Crystal & Space group & Case & Theory & Remark & Result \\
\hline
monoclinic Y$_4$Hf$_3$ZrSb$_4$ & C2/m & - & MS-PBEl & - & electronic density of states near the Fermi level (within about 0.4 eV) 0.914 states/eV per atom \\
tetragonal Co$_2$MoSi$_3$ & P-4m2 & - & PET-OMat-S (machine-learned potential) & - & lowest ω$_{opt}$(Γ) (< 0 if imaginary) 197.1 1/cm \\
tetragonal NaInCl$_4$ & I-4 & - & DFT-r2SCAN & - & lattice constant a 7.415 angstrom; crystal density 2.311 g/cm^3; avg. NN distance r$_{NN}$ 2.439 angstrom \\
hexagonal Sr$_2$PdAl$_3$ & P-6m2 & - & vdW-DF2 & - & electronic density of states near the Fermi level (within about 0.4 eV) 0.652 states/eV per atom; max. Γ phonon freq. (computed cell) 346.9 1/cm \\
tetragonal Pt$_3$Pd & I4/mmm & ε$_{biax}$ = +1.5% in the (001) plane & r2SCAN+SOC & - & average volume per atom 15.3 A^3/atom \\
rhombohedral CdGa$_2$Te$_4$ & R-3m & at the lattice parameters of MgGa$_2$Te$_4$ & TM & - & computed E$_g$ 0.00 eV \\
cubic LiZrRhGe & F-43m & - & DFT-HSE06 & - & ΔE$_f$ -0.94 eV/atom \\
cubic Pt$_4$TiGa$_3$Ge$_4$ & P-43m & - & DFT-r2SCAN & - & electronic density of states near the Fermi level (within about 0.4 eV) 0.343 states/eV per atom \\
cubic WNiCuAl & F-43m & - & EAM (force field) & without LO-TO splitting & highest Γ-point phonon frequency 275 1/cm \\
hexagonal Ti$_2$MoAlC$_2$ & P6$_3$mc & - & DFT-r2SCAN & - & crystal density 5.437 g/cm^3; avg. NN distance r$_{NN}$ 2.215 angstrom; lattice constant a 3.040 angstrom; cell parameter along the c axis 18.52 angstrom; mean Mo-site bond distance (CN = 3) 2.102 angstrom \\
Cd4ZnS5 & I-4m2 & - & DFT-r2SCAN & - & harmonic mean of the directional hole effective masses 0.373 m₀ \\
cubic MnTiF$_6$ & Fm-3m & uniaxially strained by -1% along [111] & DFT-PBEsol & - & average volume per atom 15.4 A^3/atom \\
monoclinic Hf$_2$IClBr$_4$ & Pm & - & HSE06+D3(BJ) & - & computed smallest valence-to-conduction band gap at the same k-point 0.849 eV \\
Al3GaN2As2 & Cmm2 & - & DFT-HSE06 & - & average volume per atom 15.8 A^3/atom \\
AgMn2GaTe4 & I-42m & - & optB88-vdW & not the ground state & electronic density of states near the Fermi level (within about 0.2 eV) 0.144 states/eV per atom; spin polarization around the Fermi energy -4.50 %; maximum local spin moment 4.205 μ_B \\
Na2ScInCl6 & R3 & - & DFT-PBEsol & - & single-crystal elastic constant C13 15.49 GPa; single-crystal elastic constant C33 27.59 GPa; single-crystal elastic constant C44 8.72 GPa; ν$_H$ 0.346; longitudinal sound speed in the polycrystalline material 3.362 km/s; transverse wave speed c$_T$ in a polycrystalline solid 1.631 km/s \\
orthorhombic Ta$_4$Pd$_5$Pt & Cmmm & - & vdW-DF2 & - & average volume per atom 17.6 A^3/atom \\
monoclinic LaY$_3$O$_8$ & Cm & - & DFT-HSE06 & - & average volume per atom 13.4 A^3/atom \\
orthorhombic MgZn$_4$SeTe$_4$ & Imm2 & uniaxially strained by +2.4% along [001] & DFT-HSE06 & - & computed E$_g$ 2.17 eV \\
monoclinic TeSe$_2$ & C2 & uniaxially strained by -1% along [010] & HSE06+D3 & - & lattice constant a 8.051 angstrom; cell parameter along the b axis 4.333 angstrom; cell parameter along the c axis 5.215 angstrom; crystal density 5.215 g/cm^3; avg. NN distance r$_{NN}$ 2.442 angstrom; minimum first-shell distance around Se 2.380 angstrom \\
rhombohedral InGaNAs & R3m & -3% equibiaxial strain in (0001), other strain components zero & MACE-MPA-0 (machine-learned potential) & without LO-TO splitting & highest Γ-point phonon frequency 486 1/cm \\
orthorhombic AlBNP & Pmc2$_1$ & ε$_{biax}$ = -1.5% in the (100) plane & DFT-HSE06 & - & computed smallest valence-to-conduction band gap at the same k-point 1.747 eV \\
tetragonal CuAgCoBr$_4$ & I-4 & - & PBE0 & - & lowest ω$_{opt}$(Γ) (< 0 if imaginary) 36.34 1/cm \\
Ta2VFe3 & R-3m & - & DFT-PBEsol & - & average volume per atom 12.9 A^3/atom \\